First-principles data

1. cubic Au (space group Fm-3m), Cᵢ center, under 1 bar each of CH4 and H2, if no compound forms: PBEsol on rescaled r²SCAN geometries (remark: the same calculation in r2SCAN missed its lab check on heats of solution) log10 of the equilibrium concentration of dissolved C in atoms per host atom at 100 °C -62.2, log10 of the equilibrium concentration of dissolved C in atoms per host atom at 400 °C -32.0, log10 of the equilibrium concentration of dissolved C in atoms per host atom at 800 °C -17.8
2. hexagonal NbSi₂ (space group P6₂22), Cᵢ center, under 1 bar each of CH4 and H2, if no compound forms: DFT-r2SCAN (remark: not checked against measurements) log10 of the equilibrium concentration of dissolved C in atoms per host atom at 100 °C -45.1, log10 of the equilibrium concentration of dissolved C in atoms per host atom at 400 °C -22.8, log10 of the equilibrium concentration of dissolved C in atoms per host atom at 800 °C -12.1